{"compound": "rhombohedral LiNbO3", "space_group": "R3c", "system": "Cd-on-Li substitution (CdLi)", "method": "HSE06 hybrid DFT", "distance from the Cd atom to its nearest neighbour, O (charge +1) [Å]": 2.15, "displacement of the Cd atom from the lattice site (charge +1) [Å]": 0.24, "distance from the Cd atom to its nearest neighbour, O (charge 0) [Å]": 2.15, "displacement of the Cd atom from the lattice site (charge 0) [Å]": 0.20}
{"compound": "Ta(NtBu)(NEt2)3 adsorbed on bare Pt(111)", "system": "coverage 0.60 per nm², intact", "method": "r²SCAN+rVV10", "deformation energy of the surface [eV]": 0.37, "deformation energy of the adsorbate [eV]": 4.47, "interaction energy of the deformed adsorbate and surface [eV]": -8.44, "nonlocal dispersion term of the adsorption energy [eV]": -1.98}
{"compound": "amorphous oxide of Ga and Zn in the atomic ratio 1:1", "system": "O atom (bonded to 4 Zn; 3.10 Å from the defect) at an O vacancy holding one H (charge -1; as H on metal; the missing O was bonded to 1 Ga and 3 Zn; nearest metals Ga at 1.8 Å, Zn at 2.6 Å, Zn at 2.6 Å, Zn at 2.7 Å and Ga at 2.8 Å)", "method": "HSE06 on r²SCAN geometries", "remark": "such values missed their lab check; a learned potential made the glass; metals trap two of the electrons; includes a lasting rearrangement of the glass; the sign means little, as η is near 1", "quadrupole coupling C_Q of ¹⁷O [MHz]": -2.04}
{"compound": "amorphous Si2N2O with NH2, OH and NH surface densities of 1.7, 3.4 and 3.4 nm⁻², respectively", "system": "etch step (*N)(*O)2Si(NH2) + HF(g) + NH3(g) → (*O)2SiF(NH2) + *NH + NH3(g) (HF breaking the Si-N back bond, with NH3 as the proton's relay), at the Si that starts bonded to O at 1.63, O at 1.64, N at 1.71 and N at 1.72 Å, whose 1.72 Å bond breaks, 1.18 nm² cell", "method": "r²SCAN+rVV10", "remark": "not checked against measurements; a proton is already shared or passed in the adsorbed state; one patch of a glass that a learned potential made; one site of one small amorphous model; other bonds change too; the surface is metastable, as it has a lower form", "co-adsorption energy of both molecules before reaction (negative if bound) [eV]": -1.73}
{"compound": "adsorbed BF + adsorbed H → adsorbed HF + adsorbed B over Rh(100)", "method": "harmonic transition-state theory on r²SCAN+rVV10//rev-vdW-DF2", "remark": "the same calculation in rev-vdW-DF2 missed its lab check on barriers", "log10 of the forward rate constant in s⁻¹ (200 °C, per site at unit coverages)": -9.6, "log10 of the forward rate constant in s⁻¹ (300 °C, per site at unit coverages)": -5.7, "log10 of the forward rate constant in s⁻¹ (400 °C, per site at unit coverages)": -2.9, "log10 of the backward rate constant in s⁻¹ (300 °C, per site at unit coverages)": 5.8}
{"compound": "amorphous oxide of Ga and Zn in the atomic ratio 5:1", "system": "O atom (bonded to 2 Ga and 1 Zn at 1.83 to 1.93 Å), defect-free, quenched sample 4", "method": "HSE06 on r²SCAN geometries", "remark": "such values missed their lab check; a learned potential made the glass", "quadrupole coupling C_Q of ¹⁷O [MHz]": 4.97}
{"compound": "SiH3CH3* → SiH2CH3* + H* on F-precovered, Si-terminated tetragonal MoSi2(112) (16.9 F/nm²)", "system": "1.24 nm² cell", "method": "harmonic transition-state theory on RPBE//rev-vdW-DF2", "remark": "the surface itself rearranges; the layer rearranges into a higher form than its reference, and a lower one may exist; an adsorbed state may be short-lived; the layer has a lower arrangement that the search missed; may include a further rebuilding of the surface; only an estimate, as no saddle converged", "log10 of the backward rate constant in s⁻¹ (300 °C, per site at unit coverages)": 6.0}
{"compound": "glassy Ga2O3", "system": "O atom (bonded to 3 Ga at 1.88 to 1.95 Å), defect-free, quenched sample 8", "method": "HSE06 on r²SCAN geometries", "remark": "such values missed their lab check; a learned potential made the glass", "quadrupole coupling C_Q of ¹⁷O [MHz]": 5.00}